Computed values

- melt-quenched amorphous InGaZnO4 (quench rate 3 K/ps), metal atom (of those within 4 Å) whose 1s level changes most at interstitial H (charge +1): r²SCAN ΔSCF (remark: not checked against measurements; a learned potential made the glass; some sites include a lasting rearrangement of the glass) 1-standard-deviation spread of the Ga 2p XPS chemical shift over the 5 sites at which that atom is gallium 0.27 eV, 1-standard-deviation spread of the In 3d XPS chemical shift over the 15 sites at which that atom is indium 0.24 eV